DFT results

HISS gives CaAlAsO (space group P63mc) (remark: doubtful) a conduction-band effective mass of 0.30 m_0.

r2SCAN predicts that La3LuW6O24 (space group P1) has a conduction-band effective mass of 2.33 m_0.

WC predicts that MgIn2SiO6 (space group I4/m) has a conduction-band effective mass of 0.21 m_0.

r2SCAN gives Cu2ScAlS2Se2 (space group C2) (remark: doubtful) a conduction-band effective mass of 0.84 m_0.

HSE06 predicts that Li2BaSiSTeSe2 (space group Cm) has a conduction-band effective mass of 0.39 m_0.

PBEsol gives rhombohedral LaGaO3 (space group R-3c) a conduction-band effective mass of 0.49 m_0.

optB88-vdW gives a 2D form of palladium selenite (space group C2/m) (3 monolayers) a conduction-band effective mass of 1.10 m_0.

PBEsol predicts that Sr6As2PAt3 (space group C2/m) (remark: doubtful: two programs disagree under PBEsol) has a conduction-band effective mass of 0.17 m_0.

r2SCAN gives MgCdZnSe2S (space group C2) a conduction-band effective mass of 0.17 m_0.

r²SCAN+rVV10 predicts that a 2D form of NiC4N2H8O4 (space group C2/m) (1-layer) (remark: doubtful) has a conduction-band effective mass of 3.81 m_0.

rev-vdW-DF2 gives ordered Al0.5In1.5Se5 (space group P1) a conduction-band effective mass of 0.26 m_0.

HSE06 predicts that a 2D form of CoTeMoO6 (space group P21212) (1-layer) (remark: not the ground state) has a conduction-band effective mass of 0.97 m_0.

LDA gives In3Ga3SeTe5 (space group Cm) a conduction-band effective mass of 0.17 m_0.

PBEsol gives Cd4OSe2S (space group Pc) a conduction-band effective mass of 0.05 m_0.

r2SCAN gives LaAuO3 (space group P21/m) (remark: doubtful) a conduction-band effective mass of 2.08 m_0.

HSE06 predicts that NaNbRhIn (space group F-43m) (remark: doubtful) has a conduction-band effective mass of 0.22 m_0.

PBEsol gives ordered Ga0.4Al0.6As0.6Sb0.4 (space group I-4m2) a conduction-band effective mass of 0.07 m_0.

LDA gives Ba3Sc4O9 (space group R-3m) (remark: doubtful) a conduction-band effective mass of 1.52 m_0.

mTASK gives MgZnCdS2Se (space group Cc) a conduction-band effective mass of 0.29 m_0.

PBEsol gives Sn2Zr3Se8 (space group C2/m) (remark: doubtful: the gap is so narrow that the bands may be inverted) a conduction-band effective mass of 0.28 m_0.

r²SCAN+D3(BJ)-ATM+SOC gives ordered WS1.5Te0.5 (space group Cm) a conduction-band effective mass of 0.51 m_0.

r2SCAN gives ordered CdTe0.375Se0.5S0.125 (space group Cm) a conduction-band effective mass of 0.10 m_0.

vdW-DF-cx gives Li2TeCl6 (space group P-31m) a conduction-band effective mass of 1.13 m_0.

PBEsol+D3(BJ) predicts that ordered Cd0.8Zn0.2Se0.6S0.4 (space group C2) has a conduction-band effective mass of 0.08 m_0.